DFT results

am-Al2O3 with a surface OH concentration of 7.2 per nm², surface O atom (bonded to H and 2 Al; donating an H bond to O; 2.5 Å below the adsorbate-free surface's top heavy atom) beside intact adsorbed HfF4, surface concentration Γ = 0.90 nm⁻² by PBEsol ΔSCF on r²SCAN+rVV10 geometries (remark: its lab check passed, but had no case like this; one small patch, and a learned potential made the glass; the surface is metastable, as it has a lower form; a bond of the surface opens) -> binding energy Eb of the oxygen 1s level with respect to the vacuum level of the surface without adsorbates (calibrated to one measured line) 538.01 eV, O 1s BE shift from the substrate signal 1.96 eV